Computed values

| Compound | System | Method | Shortest bond length from Ce to the ligand's sulfuryl O [Å] | Longest bond length from Ce to the ligand's sulfuryl O [Å] | r(Ce-OH) [Å] | r_min(Ce–O_water) [Å] | Greatest cerium–oxygen bond length to an aqua ligand [Å] |
|---|---|---|---|---|---|---|---|
| aqueous [Ce(SO4)2(OH)(H2O)3]⁻ | distorted dodecahedral, singlet, ligand bound by 4 sulfuryl O; ligand, in any protonation state: sulfate | B3LYP-D4/C-PCM with no outer waters | 2.382 | 2.441 | 2.089 | 2.519 | 2.537 |